| Compound | Case | Theory | Remark | Result |
|---|---|---|---|---|
| PtF2_ads on platinum (111) | - | detailed balance with unit sticking on RPBE//rev-vdW-DF2 | the same calculation in rev-vdW-DF2 missed its lab check on binding energies | log10(kd/s⁻¹) for desorption at 200 °C -0.2; log10(kd/s⁻¹) for desorption at 300 °C 2.7; log10(kd/s⁻¹) for desorption at 400 °C 4.7 |
| cyclo[C(CH2CH3)CH2CH2CH2CH] adsorbed on Al/Ru-terminated RuAl(110) | - | detailed balance with unit sticking on rev-vdW-DF2 | this method missed its lab check on binding energies | log10(kd/s⁻¹) for desorption at 200 °C 3.0; log10(kd/s⁻¹) for desorption at 300 °C 5.7; log10(kd/s⁻¹) for desorption at 400 °C 7.5 |
| adsorbed CH3CHNCH3 on Ni–Si-terminated NiSi(010) (lattice constants ordered b < a < c) | - | detailed balance with unit sticking on rev-vdW-DF2 | this method missed its lab check on binding energies | log10(kd/s⁻¹) for desorption at 200 °C -4.3; log10(kd/s⁻¹) for desorption at 300 °C -0.3; log10(kd/s⁻¹) for desorption at 400 °C 2.4 |
| cyclo[C(CHCH3)CHCHCHCH] adsorbed on Al-terminated NiAl(100) | - | detailed balance with unit sticking on rev-vdW-DF2 | this method missed its lab check on binding energies | log10(kd/s⁻¹) for desorption at 200 °C -16.8; log10(kd/s⁻¹) for desorption at 300 °C -10.6; log10(kd/s⁻¹) for desorption at 400 °C -6.3 |
| HCl adsorbed on Al/Cu-terminated η2-CuAl(001) (axes b < c < a) | - | detailed balance with unit sticking on optB88-vdW//rev-vdW-DF2 | the same calculation in rev-vdW-DF2 missed its lab check on binding energies | log10(kd/s⁻¹) for desorption at 200 °C 10.8; log10(kd/s⁻¹) for desorption at 300 °C 11.4; log10(kd/s⁻¹) for desorption at 400 °C 11.8 |
| CH3CHCH2 adsorbed on Al-terminated Ni2Al3(10-11) | - | detailed balance with unit sticking on RPBE//rev-vdW-DF2 | the same calculation in rev-vdW-DF2 missed its lab check on binding energies | log10(kd/s⁻¹) for desorption at 200 °C 7.9; log10(kd/s⁻¹) for desorption at 300 °C 9.5; log10(kd/s⁻¹) for desorption at 400 °C 10.7 |
| adsorbed cyclo-CH(SiCl3)CHCHCHCH on the Si-terminated (210) surface of HfSi (indexed with b < c < a) | - | detailed balance with unit sticking on optB88-vdW//rev-vdW-DF2 | the same calculation in rev-vdW-DF2 missed its lab check on binding energies | log10(kd/s⁻¹) for desorption at 200 °C 4.7; log10(kd/s⁻¹) for desorption at 300 °C 6.9; log10(kd/s⁻¹) for desorption at 400 °C 8.4 |
| Al(C2H5)2I/Al3Ta(110) (Al-terminated) | - | detailed balance with unit sticking on rev-vdW-DF2 | this method missed its lab check on binding energies; some starts fell apart, so it may be short-lived | log10(kd/s⁻¹) for desorption at 200 °C -0.3; log10(kd/s⁻¹) for desorption at 300 °C 2.9 |
| Hhfac adsorbed on Al/Cu-terminated θ-CuAl2(101) | Hhfac: hexafluoroacetylacetone (enol) | detailed balance with unit sticking on rev-vdW-DF2 | this method missed its lab check on binding energies | log10(kd/s⁻¹) for desorption at 200 °C -0.9; log10(kd/s⁻¹) for desorption at 300 °C 2.4; log10(kd/s⁻¹) for desorption at 400 °C 4.7 |
| adsorbed MoO2I on the Mo–Si-terminated t-MoSi2(110) surface (t = tetragonal) | - | detailed balance with unit sticking on RPBE//rev-vdW-DF2 | the same calculation in rev-vdW-DF2 missed its lab check on binding energies | log10(kd/s⁻¹) for desorption at 200 °C -15.8; log10(kd/s⁻¹) for desorption at 300 °C -9.8; log10(kd/s⁻¹) for desorption at 400 °C -5.6 |
| SiH3OCH(CH3)2 on the Si/Ti-terminated (0001) surface of Ti5Si3 | - | detailed balance with unit sticking on optB88-vdW//rev-vdW-DF2 | the same calculation in rev-vdW-DF2 missed its lab check on binding energies; the program warned about an electronic state | log10(kd/s⁻¹) for desorption at 200 °C -11.9; log10(kd/s⁻¹) for desorption at 300 °C -6.5; log10(kd/s⁻¹) for desorption at 400 °C -2.8 |
| MoO2(acac)2 adsorbed on Mo(321) | acac: acetylacetonate | detailed balance with unit sticking on r²SCAN+rVV10//rev-vdW-DF2 | the same calculation in rev-vdW-DF2 missed its lab check on binding energies; some starts fell apart, so it may be short-lived | log10(kd/s⁻¹) for desorption at 200 °C -64.3; log10(kd/s⁻¹) for desorption at 300 °C -49.3; log10(kd/s⁻¹) for desorption at 400 °C -38.8 |
| C2H2 adsorbed on Rh(100) | - | detailed balance with unit sticking on optB88-vdW//rev-vdW-DF2 | the same calculation in rev-vdW-DF2 missed its lab check on binding energies | log10(kd/s⁻¹) for desorption at 200 °C -16.8; log10(kd/s⁻¹) for desorption at 300 °C -10.9; log10(kd/s⁻¹) for desorption at 400 °C -6.8 |
| AlHI2 adsorbed on Al-terminated D023-ZrAl3(110) | - | detailed balance with unit sticking on r²SCAN+rVV10//rev-vdW-DF2 | the same calculation in rev-vdW-DF2 missed its lab check on binding energies | log10(kd/s⁻¹) for desorption at 200 °C -11.0; log10(kd/s⁻¹) for desorption at 300 °C -6.1; log10(kd/s⁻¹) for desorption at 400 °C -2.7 |
| Al(Me-amd)I2 on Al3Sc(111), mixed Al/Sc termination | Me-amd: N,N'-dimethylacetamidinate | detailed balance with unit sticking on rev-vdW-DF2 | this method missed its lab check on binding energies; an adsorbate has partly split; some starts fell apart, so it may be short-lived | log10(kd/s⁻¹) for desorption at 200 °C -2.2; log10(kd/s⁻¹) for desorption at 300 °C 1.5 |
| Al(C2H5)2Cl on the Al/Co-terminated (110) surface of CoAl | - | detailed balance with unit sticking on optB88-vdW//rev-vdW-DF2 | the same calculation in rev-vdW-DF2 missed its lab check on binding energies | log10(kd/s⁻¹) for desorption at 200 °C -0.8; log10(kd/s⁻¹) for desorption at 300 °C 2.4 |
| SiH3CH2CHCH2 on the Co/Si-terminated (110) surface of CoSi2 | - | detailed balance with unit sticking on r²SCAN+rVV10//rev-vdW-DF2 | the same calculation in rev-vdW-DF2 missed its lab check on binding energies | log10(kd/s⁻¹) for desorption at 200 °C 2.5; log10(kd/s⁻¹) for desorption at 300 °C 5.2; log10(kd/s⁻¹) for desorption at 400 °C 7.1 |
| Ir(CH2CHCH2)(CO)3_ads on iridium (100) | - | detailed balance with unit sticking on r²SCAN+rVV10//rev-vdW-DF2 | the same calculation in rev-vdW-DF2 missed its lab check on binding energies | log10(kd/s⁻¹) for desorption at 200 °C -41.3; log10(kd/s⁻¹) for desorption at 300 °C -30.7; log10(kd/s⁻¹) for desorption at 400 °C -23.2 |
| SiF2 on ZrSi2(021) (axes c < a < b), Si termination | - | detailed balance with unit sticking on rev-vdW-DF2 | this method missed its lab check on binding energies | log10(kd/s⁻¹) for desorption at 200 °C -4.5; log10(kd/s⁻¹) for desorption at 300 °C -0.8; log10(kd/s⁻¹) for desorption at 400 °C 1.7 |
| Ti(CH3CH(CH3)O)4 adsorbed on Si-terminated C54-TiSi2(111) | - | detailed balance with unit sticking on optB88-vdW//rev-vdW-DF2 | the same calculation in rev-vdW-DF2 missed its lab check on binding energies | log10(kd/s⁻¹) for desorption at 200 °C -1.3; log10(kd/s⁻¹) for desorption at 300 °C 2.5; log10(kd/s⁻¹) for desorption at 400 °C 5.2 |
| SiH3I adsorbed on Si-terminated Mo5Si3(110) | - | detailed balance with unit sticking on r²SCAN+rVV10//rev-vdW-DF2 | the same calculation in rev-vdW-DF2 missed its lab check on binding energies; some starts fell apart, so it may be short-lived | log10(kd/s⁻¹) for desorption at 200 °C 0.6; log10(kd/s⁻¹) for desorption at 300 °C 3.4; log10(kd/s⁻¹) for desorption at 400 °C 5.3 |